Relaxed structures from a DFT study of the reaction Ni(CH2CHCH2)(Cp)* → Ni(cyclo[CCHCHCHCH])(CH2CHCH2)* + H* on Ni/Si-terminated NiSi(111) precovered with 3.5 CH3 per nm²

They can include metastable forms and reference structures, such as a clean host or a free molecule. Learned potentials proposed many of the starting structures, and made any amorphous part.

A slab (C4H12Ni42Si48), relaxed in rev-vdW-DF2 with the first 51 atoms held:
106
Lattice="12.2077 0 0 -3.6401 9.4845 0 0 0 27.5" pbc="T T F"
Si 10.925 0.632 6
Si 5.643 3.794 6
Si 0.36 6.955 6
Ni 10.224 2.833 6.214
Ni 4.942 5.995 6.214
Ni -0.341 9.156 6.214
Si 5.426 0.475 6.349
Si 0.144 3.637 6.349
Si 7.069 6.798 6.349
Si 1.746 1.488 6.425
Si 8.671 4.65 6.425
Si 3.389 7.811 6.425
Ni 3.874 2.291 6.56
Ni -1.409 5.453 6.56
Ni 5.516 8.614 6.56
Si 8.455 1.331 6.774
Si 3.172 4.492 6.774
Si -2.11 7.654 6.774
Ni 6.365 2.25 7.511
Ni 1.083 5.412 7.511
Ni 8.008 8.573 7.511
Ni -0.119 1.743 7.78
Ni 6.806 4.905 7.78
Ni 1.523 8.066 7.78
Si 9.998 2.662 8.517
Si 4.716 5.824 8.517
Si -0.567 8.985 8.517
Ni 2.372 1.702 8.731
Ni 9.297 4.863 8.731
Ni 4.015 8.025 8.731
Si 6.102 0.357 8.942
Si 4.499 2.505 8.866
Si 0.82 3.518 8.942
Si -0.783 5.667 8.866
Si 7.745 6.68 8.942
Si 6.142 8.828 8.866
Ni 8.229 1.16 9.077
Ni 2.947 4.321 9.077
Ni -2.336 7.483 9.077
Si 0.603 0.2 9.291
Si 7.528 3.361 9.291
Si 2.246 6.522 9.291
Ni 10.721 1.119 10.028
Ni 5.438 4.28 10.028
Ni 0.156 7.441 10.028
Ni 4.236 0.612 10.296
Ni -1.046 3.773 10.296
Ni 5.879 6.934 10.296
Si 2.147 1.531 11.033
Si 9.072 4.692 11.033
Si 3.789 7.854 11.033
Ni 6.737 0.568 11.183
Ni 8.362 6.874 11.226
Ni 1.391 3.737 11.305
Si 8.87 1.362 11.426
Si 3.558 4.487 11.411
Si -0.128 5.554 11.437
Si -1.704 7.661 11.429
Si 5.173 2.365 11.519
Ni 7.313 3.153 11.539
Si 6.812 8.694 11.46
Ni -3.245 9.46 11.519
Ni 2.03 6.335 11.564
Si -0.317 2.192 11.76
Si 6.594 5.373 11.8
Si 1.355 8.562 11.759
Ni 4.483 6.303 12.539
Ni -0.81 9.409 12.642
Ni 9.687 3.11 12.725
Ni -1.993 5.8 12.834
Ni 4.942 8.961 12.835
Ni 3.241 2.594 12.851
Si 6.584 0.346 13.577
Ni 0.473 5.635 13.616
Si 8.199 6.598 13.617
Ni 7.447 8.868 13.652
Si 0.936 0.363 13.789
Ni 5.717 2.569 13.757
Si 7.776 3.508 13.832
Ni -0.594 1.931 13.915
Si 2.564 6.309 13.936
Ni 1.217 8.168 13.918
Si 4.175 4.395 13.966
Ni 6.315 5.155 14.017
Si 1.288 3.416 14.132
Si -0.97 7.446 14.141
Si 9.494 1.107 14.185
Si 5.857 7.346 14.208
Si 4.248 0.882 14.257
Si -1.162 4.182 14.32
C 8.978 1.115 16.034
C 1.734 3.206 16
C -1.468 7.699 15.975
H 2.396 2.334 16.128
H 8.39 0.206 16.231
C -1.627 4.275 16.166
H -2.507 7.408 16.185
H 8.375 1.988 16.323
H 9.587 4.736 16.282
H -1.327 8.754 16.255
H 2.253 4.1 16.381
H 0.829 3.041 16.603
H 10.554 3.277 16.624
H -0.791 7.096 16.599
H 9.883 1.081 16.659
H -0.892 4.881 16.712
